First-principles data

Pb3MgS4 (R-3m) by r2SCAN+rVV10 → G 33 GPa, E 84 GPa
Al12O17 (Cmcm) by r2SCAN+rVV10 → computed band gap Eg 2.4 eV
AlAsO3 (R-3) by hybrid DFT (HSE06) → computed band gap Eg 5.5 eV
tungsten rhenium carbide (W3ReC4) (Fmm2) by DFT (r2SCAN) → crystal density 15.87 g/cc, E_hull (compound itself excluded from the hull) 17 meV/atom, cohesive energy per atom 7.87 eV per atom, Fermi-level density of states 0.18 per eV per atom